1. L21 Fe2TiSn, (210) slab: r2SCAN+rVV10 surface energy σ 2.2 J m-2
2. Sc6Ni16Ge7 (space group Fm-3m), (110) slab: r²SCAN surface energy σ 1.8 J m-2
3. Ag15CuCd8Ge8Se32 (space group P-4), (001) surface: r²SCAN surface energy σ 0.3 J m-2
4. Ir3PtZnGa3 (space group P4mm), (110) slab: r²SCAN surface energy σ 1.3 J m-2
5. TiSi2O6 (space group C2/m), (021) surface: r²SCAN surface energy σ 1.0 J m-2
6. RbBa7Sc4Nb4O24 (space group P-43m), (210) slab: r²SCAN surface energy σ 1.3 J m-2
7. AlVO3 (space group R-3), (10-14) slab: r²SCAN surface energy σ 1.7 J m-2
8. strontium metatantalate (space group R32), (11-23) slab: r²SCAN (remark: perhaps lowered by a distortion) surface energy σ 1.1 J m-2
9. Gd3MgHO5 (space group Cmc21), (131) surface: r²SCAN (remark: may be polar) surface energy σ 1.3 J m-2
10. Hf5Si3N (space group P63/mcm), (0001) slab: PBEsol surface energy σ 2.3 J m-2
11. Pt7IrO15F (space group P32), (10-10) slab: r²SCAN surface energy σ 1.6 J m-2
12. Hf3Au4Sn4 (space group I-42m), (102) slab: r²SCAN surface energy σ 1.4 J m-2
13. TiPdPt2 (space group P4/mmm), (111) slab: r²SCAN surface energy σ 1.8 J m-2
14. Pr3RhTe4 (space group P32), (01-11) slab: r2SCAN+rVV10 (remark: may be polar) surface energy σ 0.9 J m-2
15. Ti15Sn4WO40 (space group P1), (110) slab: r²SCAN (remark: may be polar) surface energy σ 1.1 J m-2
16. OsTeS (space group P213), (111) surface: r²SCAN (remark: may be polar) surface energy σ 1.4 J m-2
17. α-germanium, (110) slab: r²SCAN surface energy σ 1.2 J m-2 [lab value: Ge (Fd-3m): surface energy 1.06 J/m² ({111} implied)]
18. PtBe (space group P213), (110) slab: r²SCAN surface energy σ 1.8 J m-2
19. molybdenum tetraboride (space group R-3m), (10-17) slab: r2SCAN+rVV10 surface energy σ 2.9 J m-2
20. YB3O6 (space group P21/c), (010) surface: r²SCAN surface energy σ 0.6 J m-2
21. Ba4WO7 (space group P21), (11-1) slab: r²SCAN surface energy σ 0.6 J m-2
22. Ti2Ge3As (space group Amm2), (100) slab: r²SCAN surface energy σ 0.7 J m-2
23. Pd2GaSn3 (space group I-42d), (112) slab: r²SCAN surface energy σ 0.6 J m-2
24. Li2PrAlO4 (space group I-42m), (001) slab, same orientation, cut at a different position: r²SCAN (remark: may be polar) surface energy σ 2.2 J m-2